First-principles data

With r2SCAN with semicore states, we obtain for an O atom (bonded to 1 Ga and 2 Zn at 1.78 to 1.93 Å) in a-InGaZnO4 cooled at a rate of 270 × 10¹² K/s (defect-free, quenched sample 1) (remark: such values missed their lab check; a learned potential made the glass) a ¹⁷O NMR quadrupolar coupling parameter C_Q of 5.30 MHz.